{"compound": "diamond cubic silicon", "space_group": "Fd-3m", "system": "Ga–Au defect pair (Ga_Si–Au_Si), charge 0, spin 1, about C3v symmetry, nucleus: Si with 4 Si at 2.35 to 2.36 Å, 7.72 Å from the atom with the most spin, mean of 6 alike", "method": "PBEsol on HSE06 geometries", "remark": "the ground state is unsure; the isotropic part lacks core polarization", "Fermi-contact hyperfine coupling a for silicon-29 [MHz]": -3.12, "²⁹Si anisotropic hyperfine parameter b (with A∥ = a + 2b) [MHz]": -1.03}
{"compound": "4H-silicon carbide", "system": "Sc–B defect pair (Sc_Si–B_Si), 4H polytype, charge -1, spin 1/2, on the hexagonal site of Si and the quasi-cubic site of Si, about Cs symmetry, nucleus: Si with 4 C at 1.87 to 1.90 Å, 1.88 Å from the atom with the most spin, mean of 2 alike", "method": "hybrid DFT (HSE06)", "remark": "the isotropic part lacks core polarization", "Fermi-contact hyperfine coupling a for silicon-29 [MHz]": 30.2, "²⁹Si anisotropic hyperfine parameter b (with A∥ = a + 2b) [MHz]": 0.36}